Computed values

| formula | symmetry | system | theory | result |
|---|---|---|---|---|
| Ti<sub>3</sub>C<sub>2</sub>Si | P6<sub>3</sub>/mmc | under biaxial strain of +2.4% in the (0001) plane | LDA | mean density of states in a window of roughly ±0.4 eV centred on E<sub>F</sub> 0.299 states/eV per atom; strain energy 17.30 meV atom⁻¹; average of the two in-plane principal stresses (tension taken as positive) 9.819 GPa |
| ordered ThSbSe<sub>0.5</sub>S<sub>0.5</sub> | P2<sub>1</sub>/m | at 3 gigapascals | r²SCAN | volume 25.2 Å³/atom |